DFT results

| compound | space group | system | method | remark | result |
|---|---|---|---|---|---|
| otherwise H-covered Si(110) | - | band of the rock of NH2 bonded to Si (one mode per cell) at the reacting site after the step NH3(g) → NH2* + H* (at two bonded surface atoms (bare Si and bare Si)), 1.3 nm² cell | DFT (PBEsol) | not checked against measurements; the product may have lower forms | IR intensity per cell with the field normal to the surface 0.0 km/mol |
| glassy InGaZnO4 | - | Ga atom (bonded to 5 O; 2.52 Å from the defect) at interstitial H (charge +1; as a hydroxyl; nearest metals Zn at 2.5 Å, Ga at 2.5 Å, In at 2.6 Å, In at 3.4 Å and In at 3.4 Å) | r2SCAN meta-GGA | not checked against measurements; a learned potential made the glass; without the cell's charged background, about 0.2 eV higher per unit of positive charge; with the core hole its sign may differ | Ga 1s binding energy shift without final-state effects, relative to the Ga average in the defect-free film 0.17 eV; initial-state contribution to the Ga 1s binding energy shift, referenced to the same atom with no defect present 0.48 eV |
| wurtzite GaN with Sc on 41.7% of the cation sites | - | (0001) film at +2% biaxial strain, one quasi-random Ga28Sc20N48 cell, uniform polarization reversal through the layered hexagonal structure | DFT-LDA | not checked against measurements | polarization reversal barrier 139.8 meV per formula unit; energy difference between the reversed and initial states at fixed dopant positions -1.5 meV per formula unit |
| bare, unpassivated (0001) surface of the α polymorph of Al2O3 | - | N atom (bonded to 2 C, and to Al of the surface) of intact adsorbed pyridine, adsorbed at an areal density of 0.73/nm² | r²SCAN on r²SCAN+rVV10 geometries | less sure, as electrons probably drifted into a level that the hole pulls down | Bader atomic charge q(N) in the core-hole final state, hole charge counted -1.27 e; change in adsorbate Bader electron population from the ground state to the core-hole state (overestimates electron transfer) 0.10 |
| cyclo[C(CHCH2)CH(O)CHCHCHCH] adsorbed on Ru(10-15) | - | - | rev-vdW-DF2 | - | Bader charge on the adsorbate (net) -0.87 e; work-function difference between the surface with and without the adsorbate, one adsorbate per 1.35 nm² -0.52 eV; highest harmonic vibrational frequency of the adsorbate 3089 cm-1 |
| surface reaction CH2CH_ads → CH2C_ads + H_ads on CoAl(110), Al/Co termination | - | - | harmonic transition-state theory on optB88-vdW//rev-vdW-DF2 | the same calculation in rev-vdW-DF2 missed its lab check on barriers | log10 of the forward rate constant in s⁻¹ at 200 °C 10.2; log10 of the forward rate constant in s⁻¹ at 300 °C 10.8; log10 of the forward rate constant in s⁻¹ at 400 °C 11.2; log10 of the reverse rate coefficient in s⁻¹ per surface site at 300 °C, for unit coverages of the reacting species 5.2 |
| amorphous indium gallium zinc oxide with an atomic ratio of In:Ga:Zn = 3:2:1 | - | In atom (bonded to 5 O at 2.07 to 2.18 Å) (the lower in coupling of 2 such), quenched sample no. 1, free of defects | r²SCAN with semicore states | such values missed their lab check, which had only other elements; a learned potential made the glass | nuclear quadrupole interaction constant C_Q(¹¹⁵In) 189 MHz |
| amorphous HfO2 surface bearing 6.7 OH groups per nm² | - | reaction C6H5S* + H* → PhSH at a full inhibitor layer of benzenethiol (bound by PhSH + OH* → C6H5S* + H2O; 4.2 per nm²), supercell area of 1.19 nm² | transition-state theory on ωB97M-V//r²SCAN+rVV10 | r2SCAN+rVV10 missed its lab check on layers' densities and losses; one patch of a glass that a learned potential made | kB T² d ln k_fwd/dT at 250 °C 0.64 eV; log10[k₊ (s⁻¹)] for the forward reaction at 250 °C 6.8; log10 of the backward rate constant (s⁻¹) at 250 °C 8.9; Arrhenius activation energy for desorption of the gaseous product at 250 °C 1.28 eV; lg(k_des/s⁻¹) for gaseous product desorption, T = 250 °C 5.7 |
| Ir | Fm-3m | free-standing 0.68 nm thick (110) film, 5 atomic layers, with 9.5 O atoms/nm² adsorbed in an ordered layer on the top face, 300 K, current along [1-10] | PBEsol + non-self-consistent spin-orbit coupling on rescaled r²SCAN geometries | not checked against measurements | ballistic conductance divided by width (Gb/W) 10.1 G₀/nm; Sharvin conductance per unit cross section GSh/A 1.16 ×10¹⁵ S/m²; ballistic conductance per area normalized to the bulk value 0.595; bulk-normalized conductivity (CRTA, same τ as bulk) 0.307 |
| AlCl3 adsorbed on bare C54-TiSi2(001) | - | coverage 0.64 per nm², intact | r²SCAN+rVV10 | the thin slab distorts; the surface is metastable, as it has a lower form; at best metastable, as a reacted form is lower in r2SCAN+rVV10; a bond of the surface opens | Bader charge on the adsorbate (net, positive for electron loss) -0.30 e; Φ(with adsorbate) − Φ(without adsorbate) 0.53 eV |
| amorphous Si3N4 with 4.3×10¹⁴ cm⁻² NH2 and 4.3×10¹⁴ cm⁻² NH | - | tetrakis(dimethylamido)hafnium adsorbed on a full inhibitor layer of 1,2,4-triazole (bound by triazole + NH2* → C2H2N3* + NH3; 3.4 per nm²), less one molecule per cell,, supercell area of 1.16 nm² | transition-state theory on optB88-vdW//r²SCAN+rVV10 | not checked against measurements; one patch of a glass that a learned potential made; the slab has a lower form; with estimated vibrations | Arrhenius activation energy Ea,des for desorption of the intact molecule, T = 250 °C 1.38 eV; log10 of the molecular desorption rate constant in s⁻¹ at 150 °C 6.0; log10 of the molecular desorption rate constant in s⁻¹ at 250 °C 9.1; log10 of the molecular desorption rate constant in s⁻¹ at 350 °C 11.2 |
| α-cristobalite SiO2(101) slab with 4.9 single Si–OH groups per square nanometer of surface | - | reaction O-SiH(NMe2)2* + OH → O-Si(NMe2)2* + H2O (hydrogen abstraction by a radical; following O-H* + SiH(NMe2)3 → O-SiH(NMe2)2* + HNMe2; the grafted Si is bonded to one O of the surface), simulation cell of area 1.63 nm² | r²SCAN+rVV10 | - | computed HOMO–LUMO gap of the thin slab before reaction (including surface states) 4.43 eV; computed band gap of the thin slab after the reaction step (surface states included, any gas-phase product removed) 2.17 eV |
| rutile GeO2 | P42/mnm | vacancy of Ge next to interstitial H, charge -2, spin 1/2, about Cs symmetry, nucleus: Ge with 6 O at 1.78 to 1.95 Å, 3.37 Å from the atom with the most spin, mean of 2 alike | r²SCAN on HSE06 geometries | - | e²qQ/h of ⁷³Ge 41.6 MHz; site spin magnetisation (Voronoi-cell integration) -0.001 electrons |
| MoO2(O2)2²⁻ (aq) | - | roughly pentagonal pyramidal, singlet, ligand bound by 4 O; ligand, in any protonation state: peroxide | B3LYP-D4/C-PCM with no outer waters | - | vibrational ZPE 42.9 kJ/mol; CN(Mo) 6 |
| gas-phase reaction SbMe2(OiPr) → SbMe2 + OiPr | - | - | a collision-limit estimate on r²SCAN-D4//PBE0-D3(BJ) | not checked against measurements | upper bound on log10(k∞/s⁻¹) at 200 °C -11.7; upper bound on log10(k∞/s⁻¹) at 300 °C -6.3; upper bound on log10(k∞/s⁻¹) at 400 °C -2.5 |
| O loss from HCHO* to give CH2* and O* on the Si-terminated (10-11) facet of hexagonal-phase MoSi2 | - | - | harmonic transition-state theory on r²SCAN+rVV10//rev-vdW-DF2 | the same calculation in rev-vdW-DF2 missed its lab check on barriers | log10 of the forward rate constant in s⁻¹ at 200 °C 1.5; log10 of the forward rate constant in s⁻¹ at 300 °C 3.6; log10 of the forward rate constant in s⁻¹ at 400 °C 5.0; log10 of the reverse rate coefficient in s⁻¹ per surface site at 300 °C, for unit coverages of the reacting species -6.6; base-10 logarithm of the reactive sticking coefficient at 300 °C 0.0 |